Computed values

MoIr3 (P63/mmc), Cr substituting for Ir, 1 in 18 by SCAN+rVV10 → density of states within about 0.4 eV of the Fermi level 0.515 states/eV per atom
MoNbTaP3 (Cm), neutral Mo vacancy, 36 atoms/cell by r2SCAN → density of states within about 0.4 eV of the Fermi level 0.340 states/eV per atom
AlFeSr2O6 (P4/mmm) by PBEsol → density of states within about 0.4 eV of the Fermi level 0.332 states/eV per atom, spin polarisation near the Fermi level -8.39 %, largest spin moment on one atom 2.362 μB
Sc6Mg2CO (Fm-3m) by LDA → density of states within about 0.4 eV of the Fermi level 0.975 states/eV per atom
GaIn3P2Sb2 (R3m), neutral In vacancy (next to 4 P), 32 atoms/cell by HSEsol → density of states within about 0.4 eV of the Fermi level 0.232 states/eV per atom
In3Au2Sb (P-4m2), Pb incorporated on the In sublattice (site 3 of 3), 8.33% Pb substitution by HSE06 → density of states within about 0.4 eV of the Fermi level 0.317 states/eV per atom
Al5Ni4Ru (P4/mmm), Ga incorporated on the Al sublattice (site 3 of 3), 1-in-20 replacement by r2SCAN → density of states within about 0.4 eV of the Fermi level 0.434 states/eV per atom
Ni2ZrSi2 (I4/mmm), Li incorporated on the Ni sublattice, 1-in-10 replacement by PBEsol → density of states within about 0.4 eV of the Fermi level 0.530 states/eV per atom
δ-Al3Pd2, Cu incorporated on the Al sublattice (11-fold site), 11.1% Cu substitution by PBEsol → density of states within about 0.4 eV of the Fermi level 0.313 states/eV per atom
Cu3NiCo2 (P3m1), Fe incorporated on the Cu sublattice (site 1 of 6), 16.7% Fe substitution by HSE06 → density of states within about 0.4 eV of the Fermi level 0.397 states/eV per atom, spin polarisation near the Fermi level -44.49 %, net spin moment of the cell 12.32 μB, largest spin moment on one atom 3.152 μB
A15 W3Si, neutral Si vacancy, 32 atoms/cell by HSE06 → density of states within about 0.4 eV of the Fermi level 0.344 states/eV per atom
Ni4IrNb (F-43m) by HSE06 → density of states within about 0.4 eV of the Fermi level 0.655 states/eV per atom
TaB2 (P-3m1), Lu incorporated on the Ta sublattice, 1-in-18 replacement by PBEsol → density of states within about 0.4 eV of the Fermi level 0.302 states/eV per atom
Pt4NiU (F-43m) by r2SCAN → density of states within about 0.4 eV of the Fermi level 1.588 states/eV per atom, highest zone-centre vibration of the computed cell 289.8 cm⁻¹
RhNb (P4/mmm), Pd incorporated on the Rh sublattice, 12.5% Pd substitution by PBEsol → density of states within about 0.4 eV of the Fermi level 0.825 states/eV per atom
Hf3Te2 (I4/mmm), Pb substituting for Hf (13-fold site), 1 in 15 by rVV10 → density of states within about 0.4 eV of the Fermi level 0.587 states/eV per atom